DFT results

gas-phase ligand exchange Ir(acac)(CO)2 + SiH3N(CH3)2 → Ir(N(CH3)2)(CO)2 + SiH3OC(CH3)(CHC(CH3)(O)), acac: acetylacetonate; ωB97X-D3(BJ); Ir-N distance (new bond in the first product): 1.91 Å; Ir-N Mayer bond order (new bond in the first product): 1.10; Hirshfeld charge on the Ir in the first product: 0.06 e
gaseous Ir(Me-amd)(CO)2, Me-amd: N,N'-dimethylacetamidinato; PBE0-D3(BJ); Ir-N distance (centre to ligand): 2.069 Å; Ir-C distance (centre to ligand): 1.841 Å; intrinsic atomic orbital charge on the central Ir: 0.49 e; Bader charge on the central Ir: 0.75 e
the gas-phase protolysis IrCp(CO)2 + N2H4 → Ir(NH2NH)(CO)2 + CpH; ωB97X-D3(BJ); Ir-N distance (new bond in the first product): 2.03 Å; Ir-N Mayer bond order (new bond in the first product): 1.27; Hirshfeld charge on the Ir in the first product: 0.01 e; H-C distance (new bond in the second product): 1.11 Å; H-C Mayer bond order (new bond in the second product): 0.92
the transition state of the gas-phase silylation Ir(Me-amd)(CO)2 + SiH4 → Ir(SiH3)(CO)2 + HMe-amd, singlet path, step 1 of 2; HMe-amd: N,N'-dimethylacetamidine, Me-amd: N,N'-dimethylacetamidinate; ωB97X-D3(BJ); Ir-N distance (bond that the reaction breaks): 2.08 Å; Ir-N Mayer bond order (bond that the reaction breaks): 0.94; H-Si distance (bond that the reaction breaks): 1.56 Å; H-Si Mayer bond order (bond that the reaction breaks): 0.77; Ir-Si distance (bond that the reaction forms): 2.64 Å; Ir-Si Mayer bond order (bond that the reaction forms): 0.38